- anti-Ruddlesden–Popper Ca4As2O in I4/mmm: r²SCAN+rVV10 calculated band gap 1.5 eV
- ScIn2N3 in Cmc21, +1% uniaxial strain along [001], other dimensions held: DFT-r2SCAN calculated band gap 1.9 eV
- B2 ScRu, -3.6% uniaxial deformation along [001]: DFT-PBE calculated band gap 0.0 eV
- Ti3GeO8 in Cmmm, +2.4% biaxial strain in the (010) plane, other dimensions held: optB88-vdW calculated band gap 1.3 eV
- wurtzite ZnO in P6$_{3}$mc, No. 186: GW (G0W0@PBE) calculated band gap 1.9 eV [experimental value: band gap 3.2 eV (bulk)]
- lanthanum yttrium oxide (LaYO$_{3}$) in P3m1, No. 156, +3% [11$\bar{2}$0] uniaxial strain, lateral dimensions fixed: HSE06@PBE calculated band gap 5.8 eV
- Hf1 O1 S1 in P2$_{1}$3, No. 198: PBE0@PBE calculated band gap 4.8 eV
- Ge1 Pb1 S1 Se1 in Pm, No. 6, (001) biaxial strain, ε = +2.4%: PBE0 calculated band gap 2.0 eV